Simulation summary

compound	symmetry	case	method	remark	mean outward NN displacement Δr around the defect [Å]	maximum atomic displacement in the host lattice [Å]
La2Pt4InSi3	P-4m2	neutral In-on-Pt antisite (site 2 of 3), 30-atom cell	DFT (r2SCAN)	-	0.179	0.184
Co$_{2}$ZnSn$_{4}$ intermetallic	R$\bar{3}$m, rhombohedral	$\mathrm{Zn_{Sn}}^{×}$ (9-fold site), supercell of 28 atoms	DFT (r2SCAN)	-	-0.048	0.102
ordered Mg$_{0.25}$Cd$_{0.25}$Zn$_{0.5}$O	Pmm2, orthorhombic	$\mathrm{V_{Mg}}^{×}$, supercell of 32 atoms	DFT (r2SCAN)	-	0.203	0.236
TaSnS$_{3}$Se	P3m1, trigonal	$\mathrm{V_{Se}}^{×}$, supercell of 24 atoms	r2SCAN+D3(BJ)	-	0.364	0.416
IrGaO4	I41md	neutral Ir vacancy, 24-atom cell	DFT (r2SCAN)	-	0.146	0.257
Be3CdZn3S7	R3m	neutral Be vacancy (site 1 of 3), 42-atom cell	DFT (r2SCAN)	-	0.184	0.296
barium manganese tungsten oxide (Ba$_{3}$Mn$_{2}$WO$_{9}$)	P$\bar{3}$m1, trigonal	$\mathrm{V_{Mn}}^{×}$, supercell of 30 atoms	DFT (r2SCAN)	-	0.217	0.279
lithium niobium oxide (Li$_{7}$NbO$_{6}$)	R3, rhombohedral	$\mathrm{V_{Li}}^{×}$ (site 3 of 3), supercell of 28 atoms	DFT (r2SCAN)	-	0.119	0.150
WMo$_{2}$Al intermetallic	Fm$\bar{3}$m, cubic	$\mathrm{Mo_{Al}}^{×}$, supercell of 32 atoms	DFT (r2SCAN)	-	-0.037	0.045
scandium indium aluminum nitride (Sc$_{3}$InAl$_{2}$N$_{6}$)	P$\bar{3}$m1, trigonal	$\mathrm{Al_{Sc}}^{×}$ (site 2 of 2), supercell of 48 atoms	DFT (r2SCAN)	-	-0.089	0.089
In$_{5}$N$_{2}$As$_{2}$Sb	Cm, monoclinic	$\mathrm{V_{N}}^{×}$ (site 1 of 2), supercell of 30 atoms	DFT (PBEsol)	-	-0.109	0.668
magnesium hafnate	R$\bar{3}$, rhombohedral	$\mathrm{V_{Hf}}^{×}$, supercell of 40 atoms	DFT (r2SCAN)	-	0.239	0.299
ordered In$_{0.25}$Ga$_{0.75}$As$_{0.25}$Sb$_{0.75}$	Cm, monoclinic	$\mathrm{V_{Sb}}^{×}$ (next to 5 Ga and 2 Sb), supercell of 32 atoms	DFT (r2SCAN)	-	-0.505	3.293
scandium vanadium chromium oxide (ScVCr$_{2}$O$_{6}$)	R3, rhombohedral	$\mathrm{Cr_{Sc}}^{×}$, supercell of 40 atoms	hybrid DFT (HSE06)	-	-0.078	0.103
cesium manganese selenide (Cs$_{2}$Mn$_{3}$Se$_{4}$)	Ibam, orthorhombic	$\mathrm{V_{Se}}^{×}$, supercell of 36 atoms	DFT (r2SCAN)	not the ground state	-0.234	0.432
Mo$_{5}$Ag$_{2}$ intermetallic	I4/mmm, tetragonal	$\mathrm{Mo_{Ag}}^{×}$, supercell of 35 atoms	DFT (r2SCAN)	-	-0.026	0.089
YSc2In3N6	Cm	neutral Sc vacancy (site 1 of 2), 24-atom cell	DFT (r2SCAN)	-	0.168	0.215
Ga$_{6}$AlBAs$_{8}$	Pm, monoclinic	$\mathrm{B_{As}}^{×}$ (site 7 of 8), supercell of 32 atoms	DFT (r2SCAN)	-	-0.300	0.317
FePd$_{7}$ intermetallic	Fm$\bar{3}$m, cubic	$\mathrm{Pd_{Fe}}^{×}$, supercell of 32 atoms	DFT (r2SCAN)	-	0.047	0.047
Mg$_{3}$ScPt$_{12}$ intermetallic	P4/mmm, tetragonal	$\mathrm{V_{Pt}}^{×}$ (site 3 of 5), supercell of 32 atoms	DFT (r2SCAN)	-	-0.023	0.042
Hf6PtIn2	P-62m	neutral Pt-on-In antisite, 27-atom cell	DFT (r2SCAN)	-	-0.082	0.287
Ni8Ge	I4/mmm	neutral Ni vacancy (next to 2 Ge and 10 Ni), 27-atom cell	DFT (r2SCAN)	-	-0.026	0.049
barium magnesium copper antimonide (Ba$_{3}$Mg$_{2}$Cu$_{2}$Sb$_{4}$)	P$\bar{3}$m1, trigonal	$\mathrm{V_{Sb}}^{×}$ (4-fold site), supercell of 44 atoms	DFT (r2SCAN)	-	-0.049	0.105
YAlSn$_{2}$ intermetallic	P4/mmm, tetragonal	$\mathrm{V_{Sn}}^{×}$, supercell of 32 atoms	DFT (r2SCAN)	-	-0.043	0.177
TlAsSe3	P21	neutral Se-on-As antisite, 40-atom cell	DFT (r2SCAN)	-	0.276	1.058
In5Ga3Se5S3	P3m1	neutral In vacancy (site 4 of 5), 48-atom cell	r2SCAN+D3(BJ)	-	-0.216	0.595
lithium iridium fluoride (LiIrF$_{6}$)	R$\bar{3}$, rhombohedral	$\mathrm{V_{Ir}}^{×}$, supercell of 32 atoms	DFT (r2SCAN)	-	0.201	0.256
Zn8S3Te5	Pm	neutral Zn vacancy (site 1 of 8), 32-atom cell	DFT (r2SCAN)	-	0.033	0.251
scandium indium sulfide (Sc$_{4}$InS$_{2}$)	Cmcm, orthorhombic	$\mathrm{V_{In}}^{×}$, supercell of 28 atoms	DFT (r2SCAN)	-	-0.175	0.356
cesium copper selenide (CsCuSe$_{4}$)	P2$_{1}$2$_{1}$2$_{1}$, orthorhombic	$\mathrm{V_{Cs}}^{×}$, supercell of 48 atoms	DFT (PBEsol)	-	-0.019	0.107
In$_{2}$AlP$_{2}$As	Cm, monoclinic	$\mathrm{V_{P}}^{×}$ (site 3 of 4), supercell of 36 atoms	DFT (r2SCAN)	-	-0.118	0.565
Ag6InAl	P4/mmm	neutral Ag vacancy (next to 8 Ag and 4 Al), 32-atom cell	DFT (r2SCAN)	-	-0.061	0.133